First-principles data

| crystal | case | theory | remark | result |
|---|---|---|---|---|
| gaseous B(OEt)3 | name: triethoxyborane (TEB) | G0W0@ωB97X-D3(BJ)//ωB97X-D3(BJ) | not checked against measurements | ionisation energy of occupied level 12, counted from the highest, degenerate levels grouped 20.7 eV; ionisation energy of occupied level 13, counted from the highest, degenerate levels grouped 24.2 eV; ionisation energy of occupied level 14, counted from the highest, degenerate levels grouped 31.0 eV; ionisation energy of occupied level 15, counted from the highest, degenerate levels grouped 32.2 eV |
| gaseous SiCl(NH2)3 | name: triaminochlorosilane | G0W0@ωB97X-D3(BJ)//ωB97X-D3(BJ) | not checked against measurements | ionisation energy of occupied level 12, counted from the highest, degenerate levels grouped 24.7 eV; ionisation energy of occupied level 13, counted from the highest, degenerate levels grouped 26.6 eV; ionisation energy of occupied level 14, counted from the highest, degenerate levels grouped 27.5 eV |